First-principles data

Crystal & Space group & System & Functional & Remark & Result \\
\hline
AuIn₂ & Fm3̄m & [110] axis strained uniaxially by +1.5% & PBEsol+D3 & without LO-TO splitting & highest Γ-point phonon frequency 132 cm-1 \\
Mn₂Bi & P4/nmm & - & DFT-LDA & not the ground state & net magnetic moment μ 2.39 μB per atom \\
K₂MgCdSb₂ & P4̄m2 & - & DFT (PBEsol) & - & incompressibility 25 GPa \\
SrInSn₄ & C2/m & - & HSE06 hybrid DFT & - & atomic volume 29.4 A^3/atom \\
Ta₃Ga & Pm3̄n & - & r2SCAN meta-GGA & - & atomic volume 17.2 A^3/atom \\
In₂Ga₂Al₃As₇ & R3m & - & DFT (PBEsol) & - & Voigt–Reuss–Hill shear modulus 35.64 GPa; Young's modulus (Voigt–Reuss–Hill average) 90.52 GPa; C11 118.4 GPa; C12 41.04 GPa; C13 35.06 GPa \\
Al₂BP₃ & P3m1 & - & r2SCAN meta-GGA & - & lattice constant a 3.653 Å; lattice constant c 9.123 Å; theoretical density 2.483 g/cc; average nearest-neighbor distance ⟨dNN⟩ 2.172 Å; min. B–1NN distance 1.972 Å; longest B bond length in the first coordination shell 2.198 Å \\
Ti₂Ta₃ & R3̄m & - & SevenNet-0 (machine-learned potential) & - & atomic volume 17.9 A^3/atom \\
NbZr₃CN₃ & Pmm2 & - & r2SCAN meta-GGA & - & heat of formation -1.59 eV atom⁻¹ \\
FeCoSn₄ & I422 & - & r2SCAN meta-GGA & - & net magnetic moment μ 0.54 μB per atom \\
Sr₂MgCrO₆ & I4/m & - & DFT-LDA & doubtful: it includes the strain energy of another functional's geometry & heat of formation -2.93 eV atom⁻¹ \\
fluorite-type PtSn₂ & - & - & rev-vdW-DF2 & - & lowest optical-branch frequency at the BZ center (negative for an imaginary mode) 119.7 cm-1 \\
IrB & Pnma & - & BEEF-vdW & doubtful & electronic DOS in a window of about ±0.2 eV centered on the Fermi energy 0.119 states/eV per atom; relative energy E_rel (reference: P4/nmm structure) -29.36 meV per atom \\
TaNb₇ & P4/mmm & lattice fixed to that of TaW₇ & vdW-DF-cx & - & electronic DOS in a window of about ±0.2 eV centered on the Fermi energy 1.349 states/eV per atom \\
CrP & Cmcm & - & PBEsol+DMFT & - & long-time d-shell moment in the paramagnet (maximum over sites) 0.330 μB; largest instantaneous d-shell moment m_inst 1.909 μB; quasiparticle mass renormalisation 1.336 \\
Hg₄SSeTe₂ & I4̄2m & [110] axis strained uniaxially by +1.2% & DFT (PBEsol) & - & lowest optical-branch frequency at the BZ center (negative for an imaginary mode) 17.83 cm-1 \\
BaPtZn3 & I4mm & - & DFT (PBEsol) & - & electronic DOS in a window of about ±0.2 eV centered on the Fermi energy 0.469 states/eV per atom; Voigt–Reuss–Hill shear modulus 18.91 GPa; Young's modulus (Voigt–Reuss–Hill average) 51.64 GPa; C11 92.23 GPa; C12 33.73 GPa; C13 61.35 GPa \\
LaCO₃F & P6̄2m & [0001], [112̄0] shear strain component = +3.6% & r2SCAN meta-GGA & - & average nearest-neighbor distance ⟨dNN⟩ 1.654 Å; min. F–1NN distance 2.373 Å; longest F bond length in the first coordination shell 2.708 Å \\
LaSbO₄ & I4₁/a & - & DD-RSH-CAM & - & computed energy band gap 6.06 eV \\
ZrSn & P4/mmm & - & RPA@r2SCAN & - & heat of formation -0.47 eV atom⁻¹ \\
Na2ScSbSe4 & P2/m & - & DFT (PBEsol) & doubtful & static dielectric constant ε0 26.3 \\
ZnHg₃S₃Te & Pmn2₁ & - & r2SCAN meta-GGA & without LO-TO splitting & highest Γ-point phonon frequency 295 cm-1 \\
Ti₂HfSn & Cmcm & - & optB88-vdW & - & electronic DOS in a window of about ±0.2 eV centered on the Fermi energy 0.756 states/eV per atom \\
antiperovskite Sc₃InN & Pm3̄m & - & PBEsol+SOC & - & computed energy band gap 0.00 eV \\